| crystal | space group | functional | result |
|---|---|---|---|
| PdPt2Bi | Imma | r2SCAN | interband part of Im ε(ω) at a photon energy of 3 eV 18; interband part of Im ε(ω) at a photon energy of 5 eV 8.0 |
| neodymium oxyhydride | P4/nmm | r2SCAN | electron effective mass m_n* (density of states) 0.52 m0; electron effective density of states (Nc) at 300 K 9.4e+18 per cm³; spacing of the two lowest CBs 0.38 eV; m_h 0.66 m0; m*_DOS,h 0.65 m0; VB effective density of states at 300 K 1.3e+19 per cm³ |
| Ti2Pd2Pt | Cmcm | r2SCAN | calculated band-gap energy 0.0 eV |
| ScRh4Sn3 | I4/mmm | r2SCAN | reflectance (λ = 450 nm) 46 %; reflectance (λ = 550 nm) 46 %; reflectance (λ = 633 nm) 49 %; reflectance (λ = 650 nm) 49 % |
| VTe4I | P-1 | r2SCAN+rVV10 | iodine 5p occupation number per atom 5.4; occupied I 5p band center relative to the valence band maximum -1.86 eV |
| RbCeCdSe3 | Cmcm | r2SCAN+rVV10 | nearest-neighbour Cd–Se distance 2.60 Å; nearest-neighbour Ce–Se distance 2.99 Å; nearest-neighbour Rb–Se distance 3.45 Å |
| Ag3AuCl8 | C2/m | r2SCAN+rVV10 | total magnetic moment per atom 0.0 μ_B/atom |
| La4Mg3Ga | P4/mmm | r2SCAN | nearest-neighbour La–Ga distance 3.26 Å; nearest-neighbour La–Mg distance 3.42 Å |